monoclinic In₂SnF₆ (space group C2/m, #12) was studied in PBEsol, where its harmonic mean of the directional hole effective masses equals 1.074 m_e.
monoclinic C₂H₉N₄Te₄P (space group Cc, #9) was studied in DSH, where its calculated E_g^dir equals 2.517 eV.
Within HSE06, TaSn2S2Se4 (space group C2/m) is found to have a calculated E_g of 0.00 eV.
Within HSE06, monoclinic SnPTe₃ (space group P2₁/m, #11) (keeping the SnAsTe₃ lattice) is found to have a calculated E_g of 0.00 eV.